According to DFT (r2SCAN), A-type samarium oxide (remark: 4f moments left out) has a total magnetic moment per atom of 0.00 μB per atom. According to r²SCAN+U, K2Ti3F11 in Amm2 has a total magnetic moment per atom of 0.00 μB per atom. According to DFT (r2SCAN), NaNiIO6 in P312, No. 149 has a total magnetic moment per atom of 0.00 μB per atom. According to r²SCAN+rVV10, tantalum dioxychloride in Imm2, No. 44 has a total magnetic moment per atom of 0.00 μB per atom. According to hybrid DFT (HSE06), NaCaAs in F-43m, No. 216 has a total magnetic moment per atom of 0.00 μB per atom. According to r²SCAN+rVV10, LiCrVCl6 in R3, No. 146 has a total magnetic moment per atom of 0.67 μB per atom. According to optB86b-vdW, BPN2F2 in P21, No. 4 has a total magnetic moment per atom of 0.00 μB per atom. At the DFT (r2SCAN) level, CsUOCl4 in P4/m, No. 83 shows a total magnetic moment per atom of 0.00 μB per atom. At the DFT (r2SCAN) level, Hf2OsSi in Fm-3m, No. 225 shows a total magnetic moment per atom of 0.00 μB per atom. At the DFT (PBE) level, manganese tantalate in P-31m, No. 162 shows a total magnetic moment per atom of 0.00 μB per atom. At the DFT (r2SCAN) level, NaAlVF6 in Imma, No. 74 shows a total magnetic moment per atom of 0.00 μB per atom. At the DFT (r2SCAN) level, RbK3S2 in R3m, No. 160 shows a total magnetic moment per atom of 0.00 μB per atom. According to DFT (r2SCAN), 2H-copper scandium oxide has a total magnetic moment per atom of 0.00 μB per atom. According to r²SCANh, MnVCl5 in C2/m, No. 12 has a total magnetic moment per atom of 1.00 μB per atom. According to DFT (r2SCAN), rhombohedral perovskite lanthanum manganite has a total magnetic moment per atom of 0.80 μB per atom. At the r²SCAN0 level, CsBeF3 in Pnma, No. 62 shows a total magnetic moment per atom of 0.00 μB per atom. At the DFT (r2SCAN) level, Be3O(CN2)2 in P3m1, No. 156 shows a total magnetic moment per atom of 0.00 μB per atom. According to r²SCAN+D3, NbTeI3 in P2/c, No. 13 has a total magnetic moment per atom of 0.00 μB per atom. At the r²SCAN+U+rVV10 level, Fe2CrBr6 in P21/c, No. 14 shows a total magnetic moment per atom of 0.00 μB per atom. According to DFT (r2SCAN), RbLi2As in Pmmn has a total magnetic moment per atom of 0.00 μB per atom. At the r²SCAN+rVV10 level, K2PdTe2 in Immm, No. 71 shows a total magnetic moment per atom of 0.00 μB per atom. At the hybrid DFT (HSE06) level, NaHP2O6 in P1, No. 1 shows a total magnetic moment per atom of 0.00 μB per atom. At the DFT (r2SCAN) level, Sc3NiAl3Si2 in P-62m shows a total magnetic moment per atom of 0.00 μB per atom. At the DFT (r2SCAN) level, Pd2RhSe6 in P-31m shows a total magnetic moment per atom of 0.00 μB per atom. According to r²SCAN+rVV10, diyttrium carbide in Fd-3m, No. 227 has a total magnetic moment per atom of 0.16 μB per atom. According to DFT (r2SCAN), LiMgF3 in Imm2, No. 44 has a total magnetic moment per atom of 0.00 μB per atom. At the hybrid DFT (HSE06) level, BiGaTeO6 in P312, No. 149 shows a total magnetic moment per atom of 0.00 μB per atom. According to r²SCAN+D4, SbP6Se3 in P1 has a total magnetic moment per atom of 0.00 μB per atom. According to r²SCAN+U, manganese(II) metaphosphate in C2/c, No. 15 has a total magnetic moment per atom of 0.00 μB per atom. According to DFT (r2SCAN), BaHgBO3 in C2/m, No. 12 has a total magnetic moment per atom of 0.00 μB per atom. According to DFT (r2SCAN), Gd2Lu3Pb3 in P63/mcm, No. 193 has a total magnetic moment per atom of 0.00 μB per atom. According to r²SCAN+U, LiAg2BiNiO5 in C2/m, No. 12 has a total magnetic moment per atom of 0.00 μB per atom.